Compound & Symmetry & System & Theory & Remark & Result \\
\hline
ScAl & Pm-3m & interstitial Al & r2SCAN & not checked against measurements & effective defect formation energy in the stoichiometric compound at 300 °C 3.30 eV \\
HF-induced splitting of the Si–N bond in a water-solvated silicon nitride cluster (Si(OH)3-NHSi(OH)3) & - & with 3 extra explicit water molecules and 1 M etchant, via an associative route & ωB97M-V/SMD//B3LYP-D4 & this method missed its lab check; ωB97M-V's Si-N barriers are far below those from measured etch rates & gas-phase electronic contribution to ΔG‡ at 25 °C -63.9 kJ mol⁻¹; continuum solvation contribution to ΔG‡ at 25 °C 30.2 kJ mol⁻¹; ZPE correction to the activation free energy at 25 °C 19.2 kJ mol⁻¹; thermal enthalpy contribution to the Gibbs free energy of activation at 25 °C -3.5 kJ mol⁻¹; −TΔ‡S (25 °C) 60.0 kJ mol⁻¹ \\